{"formula": "Ta2Se3", "sg": "#11", "xc": "DFT (PBEsol)", "mean atomic volume [A^3/atom]": 19.4}
{"formula": "ZrV2N", "sg": "#129", "xc": "r2SCAN meta-GGA", "mean atomic volume [A^3/atom]": 13.1}
{"formula": "MgGa2Se3Te", "sg": "#5", "xc": "r2SCAN meta-GGA", "mean atomic volume [A^3/atom]": 27.3}
{"formula": "Sc3Ga", "sg": "#221", "xc": "DFT (PBEsol)", "mean atomic volume [A^3/atom]": 20.2}
{"formula": "V4O2H7F", "sg": "#1", "xc": "r2SCAN meta-GGA", "mean atomic volume [A^3/atom]": 9.9}
{"formula": "MnCo2PtNi4", "sg": "#115", "xc": "PET-OMat-S (machine-learned potential)", "mean atomic volume [A^3/atom]": 11.6}
{"formula": "MnAsS4", "sg": "C2/m", "xc": "r2SCAN+rVV10", "mean atomic volume [A^3/atom]": 19.2}
{"formula": "Ti2Br4ICl", "sg": "#6", "xc": "rVV10", "mean atomic volume [A^3/atom]": 29.0}
{"formula": "Li4BaSrO4", "sg": "#12", "xc": "DFT-LDA", "mean atomic volume [A^3/atom]": 12.5}
{"formula": "SrTaIr", "sg": "#129", "xc": "r2SCAN meta-GGA", "mean atomic volume [A^3/atom]": 25.7}
{"formula": "In2Ga3AlP4Sb2", "sg": "#8", "xc": "SOGGA", "mean atomic volume [A^3/atom]": 24.3}
{"formula": "GaAl3P3Bi", "sg": "#160", "xc": "vdW-DF2", "mean atomic volume [A^3/atom]": 24.8}